Compound, Space group, Case, Functional, Remark, Result
tetragonal InCuMg2S4, I-42m, -, DFT-HSE06, -, calculated Eg (direct) 2.468 eV; hole eff. mass (directional harmonic avg.) 0.712 mₑ
trigonal NbTi4ZrN6, P3m1, "neutral N monovacancy (V_N) (site 3 of 6), 48 atoms per supercell", DFT-HSE06, "doubtful: the cells may differ in a second way, such as a distortion that only some of them made, so their differences needn't come from the stated change", D(E) averaged from about 0.4 eV below to about 0.4 eV above EF 0.320 states/eV per atom
MoTi2S6, -, nanosheet, PET-MAD-S 1.6 (machine-learned potential), -, E_f -1.2 eV/atom
TiNbCo2Cu, Pmc21, -, vdW-DF2, -, calculated band gap Eg 0.0 eV
rhombohedral Zr4C3P, R-3m, "(11-20) face, film 6.7 angstroms in thickness", vdW-DF-cx, -, E_vac − EF 3.1 eV
monoclinic Ta5Ti, P2_1/m, "Mo on the Ti site (Mo_Ti), 1 out of 4", DFT-r2SCAN, -, D(E) averaged from about 0.4 eV below to about 0.4 eV above EF 1.292 states/eV per atom
rhombohedral Bi2Au3Na2Rb, R-3m, -, DFT-r2SCAN, -, unit-cell parameter a 5.910 Å; c-axis length 22.44 Å
Li2SrAsH, Cmcm, "neutral Li interstitial, 40-atom cell, from the pure elements", BLYP, doubtful: it includes the strain energy of another functional's geometry, E_form 2.0 eV
tetragonal Sn6InRh4, I-42m, "(100) face, film 10.3 angstroms in thickness", DFT-HSE06, doubtful: it includes the strain energy of another functional's geometry, specific surface energy 1.3 J m⁻²
monoclinic TiSe2, C2/m, -, GFN1-xTB (tight binding), -, D(E) averaged from about 0.4 eV below to about 0.4 eV above EF 1.776 states/eV per atom
tetragonal BiAu3Mg2, P4/mmm, "(101) face, film 12.7 angstroms in thickness", r2SCAN+SOC, -, calculated band gap Eg 0.0 eV
orthorhombic Pt5Rh6Ta, Cmmm, "neutral Ta-on-Pt antisite (Ta_Pt) (site 2 of 3), 36 atoms per supercell", DFT-r2SCAN, -, D(E) averaged from about 0.4 eV below to about 0.4 eV above EF 0.989 states/eV per atom